GeI2SeSr4 in #10
functional: optB88-vdW
remark: without LO-TO splitting
ω_max(Γ): 169 cm^-1

Ag2SeTe2 in #12
functional: PBEsol+SOC
density of electronic states g(E) within roughly 0.2 eV on either side of the Fermi level: 0.525 states/eV per atom

Cd2Se3TeZn2 in #8
functional: PET-OMAD-S (machine-learned potential)
mean atomic volume: 26.6 Å3/atom

LiOsSiTa in #216
functional: r2SCAN meta-GGA
heat of formation: -0.54 eV atom⁻¹

AgCuHf4 in #123
functional: DFT (PBEsol)
ab-plane ρ × λ: 17.47 10⁻¹⁶ Ω m²
(ρλ)_c: 24.66 10⁻¹⁶ Ω m²
Poisson's ratio (Voigt–Reuss–Hill average): 0.305
speed of sound (longitudinal, polycrystalline): 3.974 km s⁻¹
polycrystalline transverse sound velocity: 2.107 km s⁻¹
Debye temperature from elastic constants: 262.7 K

GaSi2Y in #123
functional: DFT-LDA
heat of formation: -0.42 eV atom⁻¹

VRh in P2/m, +1% biaxial strain in the (001) plane
functional: DFT-LDA
calculated Eg: 0.00 eV

AgC2Cs in #131
functional: r2SCAN meta-GGA
lowest zone-center optical phonon frequency (negative if imaginary): 29.13 cm^-1
average ε∞: 3.117
orientationally averaged refractive index in the long-wavelength limit: 1.766
birefringence Δn (ne − no): -0.195

Ir2Pt in #164
functional: r2SCAN meta-GGA
mean atomic volume: 14.6 Å3/atom

CuLaO2 in #194
functional: HISS
calculated Eg: 4.38 eV

reidite (zirconium orthosilicate) in #88
functional: HSE06 hybrid DFT
calculated Eg: 6.00 eV
observed: ZrSiO4 (amorphous): band gap 6.0 eV

AlPd2Y in #194, at 6 GPa
functional: HSE12
remark: without LO-TO splitting
ω_max(Γ): 305 cm^-1

BaTa2O6 (barium metatantalate) in #55
functional: N12
Hill-averaged shear modulus GH: 69.34 GPa
Young's modulus E in the Hill approximation: 177.9 GPa
Poisson's ratio (Voigt–Reuss–Hill average): 0.282
speed of sound (longitudinal, polycrystalline): 5.329 km s⁻¹
polycrystalline transverse sound velocity: 2.934 km s⁻¹

NbCu3 in Pm-3m
functional: SevenNet-0 (machine-learned potential)
Hill-averaged shear modulus GH: 46.78 GPa
Young's modulus E in the Hill approximation: 127.1 GPa
second-order elastic constant C11: 208.2 GPa
second-order elastic constant C12: 120.1 GPa
second-order elastic constant C44: 48.71 GPa
Poisson's ratio (Voigt–Reuss–Hill average): 0.358

CdMg2Se5Zn2 in #160
functional: DFT (PBEsol)
lowest zone-center optical phonon frequency (negative if imaginary): 24.99 cm^-1

GaB3Sb2As2 in Cm
functional: HLE17
remark: doubtful: the gap is so narrow that the bands may be crossed or inverted
calculated Eg: 0.10 eV